Calculated properties

| compound | system | functional | remark | EB(O 1s) (adsorbate-free surface E_vac = 0, calibrated to one experimental line) [eV] | binding energy offset of the oxygen 1s photoemission peak from the substrate's own peak [eV] |
|---|---|---|---|---|---|
| α-cristobalite SiO2(101) with 4.9 OCH3 per nm² | surface O atom (bonded to H and Si; donating an H bond to O; 1.2 Å below the adsorbate-free surface's top heavy atom) beside reacted H2O (split into CH4O (with CH3 from the slab, with no bond to the surface) and H (on O)), coverage 0.61 per nm² | HSE06 ΔSCF on r2SCAN+rVV10 geometries | its lab check passed, but had no case like this; other products may be lower | 536.59 | -0.21 |